Computed values

Within r²SCAN+rVV10, Ag2Sb3Te3Se2 in I4/mmm is found to have a band centre from the Fermi level (filled shells, Te 5s) of -11.54 eV, an electrons per atom (filled shells, Te 5p) of 4.2, a band centre from the Fermi level (filled shells, Te 5p) of -3.11 eV, an electrons per atom (filled shells, Se 4p) of 4.7 and a band centre from the Fermi level (filled shells, Se 4p) of -3.20 eV. Within r²SCAN+rVV10, Ba2AgZrS5 in Cmc21 is found to have a band centre from the Fermi level (filled shells, S 3p) of -2.14 eV. Within DFT-r2SCAN, skutterudite CeRu4As12 is found to have a band centre from the Fermi level (filled shells, As 4s) of -10.89 eV, an electrons per atom (filled shells, As 4p) of 3.3 and a band centre from the Fermi level (filled shells, As 4p) of -3.36 eV. Within r²SCAN+rVV10, RbEuS2 in R-3m is found to have a band centre from the Fermi level (filled shells, S 3p) of -1.51 eV. Within r²SCAN+rVV10, LaSc5Sb6 in C2/m is found to have a band centre from the Fermi level (filled shells, Sb 5s) of -9.16 eV, an electrons per atom (filled shells, Sb 5p) of 4.0 and a band centre from the Fermi level (filled shells, Sb 5p) of -2.35 eV. Within r²SCAN+rVV10, RhHfTe4 in P2/m is found to have a band centre from the Fermi level (filled shells, Te 5p) of -2.89 eV. Within DFT-r2SCAN, U2PH2Se in P-3m1 is found to have a band centre from the Fermi level (filled shells, H 1s) of -4.52 eV, an electrons per atom (filled shells, Se 4p) of 4.3 and a band centre from the Fermi level (filled shells, Se 4p) of -3.95 eV. Within DFT-r2SCAN, NaCuZrTe2S in C2/m is found to have a band centre from the Fermi level (filled shells, Te 5p) of -3.17 eV, an electrons per atom (filled shells, S 3p) of 4.9 and a band centre from the Fermi level (filled shells, S 3p) of -4.31 eV. CsFeScSe3 in Cmcm was studied in r²SCAN+rVV10, where its band centre from the Fermi level (filled shells, Se 4p) equals -3.33 eV. Within DFT-r2SCAN, Na2Pd2USe4 in C2/m is found to have a band centre from the Fermi level (filled shells, Se 4p) of -3.29 eV. SrAg2GeTe4 in I222 was studied in r²SCAN+rVV10, where its band centre from the Fermi level (filled shells, Te 5s) equals -11.65 eV, its electrons per atom (filled shells, Te 5p) equals 4.6 and its band centre from the Fermi level (filled shells, Te 5p) equals -3.13 eV. Within DFT-r2SCAN, Mn2SnS4 in P2/m is found to have a band centre from the Fermi level (filled shells, S 3p) of -3.45 eV. Within DFT-r2SCAN, Yb4As3 in I-43d is found to have a band centre from the Fermi level (filled shells, As 4p) of -2.62 eV. In2CrCl4 in I4/mmm was studied in r²SCAN+U+rVV10, where its band centre from the Fermi level (filled shells, Cl 3p) equals -4.84 eV. Within r²SCAN+rVV10, BaCeSe4 in C2/m is found to have a band centre from the Fermi level (filled shells, Se 4p) of -2.37 eV. Within r²SCAN+rVV10, Ca2PuTe3 in Immm is found to have a band centre from the Fermi level (filled shells, Te 5p) of -3.62 eV.